Calculated properties

Formula	Symmetry	System	Theory	Optical dielectric constant ε_∞ with the gap opened to match HSE06	Static relative permittivity ε_r with the bandgap opened to match HSE06
BeO	P42/mnm	carriers: holes	PBEsol, with the gap widened to HSE06's	2.8	6.8
rhombohedral Au3K3Sb2	R-3m	carriers: electrons	PBEsol, with the gap widened to HSE06's	10.3	18.2
rhombohedral InO2Rb	R-3m	carriers: electrons	PBEsol, with the gap widened to HSE06's	3.7	11.1
chalcopyrite AlCuS2	-	carriers: electrons	PBEsol, with the gap widened to HSE06's	5.6	7.5
GaSe	P-6m2	carriers: electrons	PBEsol, with the gap widened to HSE06's	6.6	8.7
chalcopyrite GaLiTe2	-	carriers: holes	PBEsol, with the gap widened to HSE06's	6.6	9.1